DFT results

## gallium nitride (GaN), Pt-on-Ga substitution, net charge: -1, number of unpaired electrons: 2
HSE06 results
remark: its small supercell probably lowers the symmetry
distance from Pt to N (the nearest N): 2.09 Å
stretching force constant between Pt and N (the nearest N): 6.2 eV/Å²
distance from Pt to N (the 2nd to 4th nearest N): 2.17 Å
stretching force constant between Pt and N (the 2nd to 4th nearest N): 6.1 eV/Å²